{"formula": "Ag4 Al1 I3 Te2", "sg": "I-4m2", "xc": "DD-RSH-CAM with spin-orbit coupling", "theoretical excess of the smallest direct bandgap over the fundamental bandgap at the DD-RSH-CAM level [eV]": 0.00}
{"formula": "orthorhombic SiSe2", "case": "arsenic-for-selenium substitution", "xc": "the study of a defect (r²SCAN+rVV10, against HSE06's band edges)", "formation energy of the defect with the Fermi level at mid-gap, under growth conditions that favour it [eV]": 1.12}
{"formula": "antifluorite Li2Te", "case": "antimony-for-tellurium substitution", "xc": "the study of a defect (r²SCAN+rVV10, along one configuration coordinate)", "room-temperature spectral width of the acceptor emission [eV]": 0.38, "Huang-Rhys factor of the defect": 10.6}
{"formula": "Al1 O6 Y3", "sg": "Cmc2_1", "xc": "DFT-HSE06", "theoretical energy gap [eV]": 6.10}
{"formula": "O2 Se1 Y2", "sg": "P-3m1", "xc": "DFT-HSE06", "theoretical minimum direct band gap [eV]": 3.40, "theoretical Eg^SOC [eV]": 3.04}
{"formula": "F5 Ga1 V1", "sg": "C2/c", "case": "(001) face, slab: large", "xc": "the study of adsorption in HSE06 (starting from r²SCAN's structures)", "adsorption energy E_ads of H at the HSE06 level [eV]": 0.53}
{"formula": "MnTa3O6", "sg": "Immm", "xc": "DFT-r2SCAN", "E_form [eV/atom]": -2.58}
{"formula": "Tl2WO4", "sg": "P212121", "case": "(101) surface", "xc": "r²SCAN+rVV10", "IP [eV]": 6.16}
{"formula": "Ga5 Os2 Si1", "sg": "Cmm2", "case": "(110) face", "xc": "DFT-r2SCAN", "workfunction [eV]": 4.41}
{"formula": "Ba1 Cu2 Se1 Te1", "sg": "Pnma", "case": "interstitial hydrogen atom", "xc": "r²SCAN, against HSE06's band edges", "donor level below the CBM [eV]": 1.03, "acceptor transition level relative to the valence band maximum [eV]": 0.58, "deepest defect energy level (above the VBM or below the CBM, whichever is closer) [eV]": 0.58, "H⁺ interstitial formation energy at the valence band edge [eV]": 1.42}
{"formula": "Bi16 Ge2 O49 Si10", "sg": "P1", "xc": "DFT-HSE06", "magnetic moment per atom [μB per atom]": 0.00}
{"formula": "Ni16CrSi7O32", "sg": "P-43m", "xc": "r²SCAN+U", "remark": "the magnetic order is undecided", "magnetic moment per atom [μB per atom]": 0.25}
{"formula": "Bi1 C3 Hf4 Pb1", "sg": "P2/m", "xc": "DFT-r2SCAN", "average volume per atom [Å³ per atom]": 18.1}
{"formula": "Al2 Fe2 N1", "sg": "P-4m2", "xc": "DFT-r2SCAN", "average volume per atom [Å³ per atom]": 12.1}
{"formula": "Fe3Co2Al3", "sg": "R3m", "xc": "DFT-r2SCAN", "compression modulus [GPa]": 165}
{"formula": "Nb4 S4 Si1", "sg": "Ibam", "case": "spin-paired calculation", "xc": "DFT-r2SCAN", "theoretical energy gap [eV]": 0.00}